Ir (space group #225), C_i-O_Ir defect pair (O off-center), 108-site cell, pair separation 1.25 Å, 3 common host neighbours, C with 3 and O with 12 Ir neighbours by PBEsol on rescaled r2SCAN geometries (remark: not checked against measurements; may include binding to the vacancy beside O; the interaction reaches far, so further shells and periodic images may matter) -> binding energy E_b (positive values indicate an attractive interaction) 1.187 eV
adsorbed CH2C(CH)CH2 on Ru(10-11) by rev-vdW-DF2 -> net charge of the adsorbed species by Bader analysis -0.63 e, ΔΦ upon adsorption (1 adsorbate per 0.93 nm²) -0.61 eV, top harmonic vibrational frequency of the adsorbed species 3057 1/cm
amorphous InGaZnO4 quenched at 3 K/ps, O atom (of a hydroxyl; neighbours In at 2.19 Å (which has 6 O), In at 2.21 Å (6 O), In at 2.26 Å (6 O); H at 1.021 Å; 1.02 Å from the defect) at interstitial H (charge +1; as a hydroxyl; nearest metals Ga at 2.5 Å, Ga at 2.6 Å, In at 2.6 Å, In at 2.7 Å and In at 2.7 Å) by r2SCAN with a full core hole (remark: such values missed their lab check; a learned potential made the glass) -> O K-edge absorption onset shift relative to the same atom without the defect 1.51 eV, O K-edge absorption centroid shift relative to the same atom without the defect 1.25 eV
α-quartz SiO2, nearest-neighbor Zr_Si–N_O pair, charge +2, C1 symmetry, local vibrational mode: the only one, mainly a stretch of O-N by r2SCAN meta-GGA (remark: its lab check passed, but had no case like this; may lie within the host's longitudinal optical band) -> mode frequency (harmonic) 1292 1/cm, harmonic vibrational frequency with the defect's ¹⁴N replaced by ¹⁵N 1268 1/cm, ω_harm (¹⁶O→¹⁸O, one O at 1.33 Å from defect N) 1265 1/cm
Sc2Ni2Sn (space group #127), at the r2SCAN equilibrium geometry by HSE06 hybrid DFT -> average carrier speed at the Fermi level 5.98 ×10⁵ m/s
rutile TiO2 with 2 Al for Ti and 1 O vacancy in 8 formula units, lowest arrangement found, (001) film clamped to the lattice of RuO2, space group Cm, the ideal rutile cell's axes a ≤ b by PBEsol on r2SCAN+rVV10 geometries (remark: not checked against measurements) -> site-averaged aa component of the Al Born effective charge tensor 3.45 e, mean Born charge of aluminum in the b direction 3.45 e, mean Born effective charge Z*_cc of Al 3.49 e, site-averaged aa component of the Ti Born effective charge tensor 5.34 e, mean Born charge of titanium in the b direction 5.34 e, mean Born effective charge Z*_cc of Ti 6.38 e
Mo (space group #229), H atoms dispersed at random in the lattice interstices, defect-to-lattice-site ratio 12.0:100 by DFT (PBEsol) -> density 10.2 g/cm3, volumetric strain with respect to the ideal crystal with an equal number of sites (error bar of at least 0.5 percentage points) 2.4 %
interstitial oxygen in amorphous indium gallium oxide (In:Ga = 1:2), ε_F at the CBM, chemical potential from ½O2, site with a peroxo group for q = 0, binding Ga (1.95 Å) and In (2.25 Å) through one O, Ga (1.97 Å) and In (2.30 Å) through the other by HISS (remark: a learned potential made the glass; not checked against measurements, and a related check on crystals missed; a single hole may be bound too weakly; one site in one model; includes a lasting rearrangement of the glass; a lower form of another sort isn't counted) -> defect formation energy, q = -1 -0.19 eV
4-atom W nanocluster on the clean (10-10) face of wurtzite-type ZnO by r2SCAN+rVV10 (remark: this method missed its lab check; reactions weren't searched for, so a lower one may exist) -> energy of the configuration with broken surface bonds relative to the lowest-energy intact one -1.86 eV
clean Si(001)-2×1 with rebonded SB steps, reaction GeCl2(g) → GeCl2* (addition to dangling bonds; the Ge atom bridges the two sites) at the two atoms of the upper terrace's last dimer (bare Si and bare Si), 4.73 nm² cell by r2SCAN+rVV10 (remark: this method missed its lab check on barriers; a lower path may exist; a structure isn't fully relaxed; other bonds change too; the steps were kept buckled, though a level form with spins is lower in some methods) -> activation barrier from the start of the path 0.72 eV
amorphous oxide with a metal composition of In:Ga:Zn = 1:3:6, O atom (bonded to 1 Ga and 3 Zn; 3.18 Å from the defect) at an O vacancy (charge 0; the missing O was bonded to 1 Ga and 2 Zn; nearest metals Zn at 1.6 Å, Ga at 1.6 Å, Zn at 2.2 Å, Zn at 2.6 Å and Ga at 3.3 Å) by r2SCAN meta-GGA (remark: not checked against measurements; a learned potential made the glass; with the core hole its sign may differ) -> initial-state O 1s core-level binding energy shift relative to the O average in the defect-free film -0.16 eV, O 1s BE shift (initial state only, same atom, defective minus pristine) -0.21 eV
NH2/NH-terminated amorphous Si3N4 (4.3 NH2/nm², 4.3 NH/nm²), reaction N-H* + MoCl5 → N-MoCl4* + HCl at a full inhibitor layer of CF3COOH (bound by CF3COOH + NH2* → C2O2F3* + NH3; 3.4 per nm²), lateral cell area 1.16 nm², under 10 Pa of gas by transition-state theory on rev-vdW-DF2//r2SCAN+rVV10 (remark: not checked against measurements; its edge-sharing tetrahedra may be unusually reactive; one patch of a glass that a learned potential made; the slab has a lower form; with estimated vibrations) -> Arrhenius activation energy referenced to the adsorbed state at 400 °C 2.09 eV, log10[k(400 °C)/s⁻¹] for the adsorbed precursor state reacting -4.9, log10 k_r (reverse reaction, k_r in s⁻¹) at 400 °C -0.9, log10 of the reactive sticking probability at 400 °C -18.8
Cu at the Σ11 (113)[1-10] symmetric tilt grain boundary in fcc Rh, 1.19 solute atoms per nm² by DFT (PBEsol) (remark: the same calculation in r2SCAN missed its lab check) -> impurity segregation energy at its preferred segregation site, relative to its preferred site in bulk rhodium (negative if bound) -0.15 eV
Co at the Σ9 (114)[1-10] symmetric tilt grain boundary in bcc W, substitutional solute on the W site, 4.69 atoms nm⁻² by PBEsol + Landauer transport (remark: the same calculation in r2SCAN missed its lab check on pure metals' clean boundaries; what a magnetic solute adds depends strongly on the functional; the functionals differ on the solute's moment; may not be converged; its magnetic state is unsure) -> change in specific resistance relative to the clean grain boundary 0.39 fΩ m², resistance-area product 1.61 fΩ m², mean electron reflection probability 60.5 %, conductance per area from the Landauer formula 0.3754 ×10¹⁵ S/m²
the gas-phase reaction PH2(iPr) → PH2 + iPr by CCSD(T)//PBE0-D3(BJ) -> enthalpy of bond dissociation at 298 K 281.1 kJ/mol
gas-phase reaction Al(CH3CH(CH2)CH3)F2 → Al(CH3)F2 + CH3CHCH2 by PBE0-D3(BJ) (remark: the same calculation in ωB97M-V missed its lab check) -> heat of reaction, ΔH, at 298 K 89.8 kJ/mol, ΔrS at 298 K, 1 bar 185 J/(mol K)